{"formula": "K3MoN3", "sg": "Cmcm", "xc": "DFT (r2SCAN)", "volume [Å³/atom]": 19.7}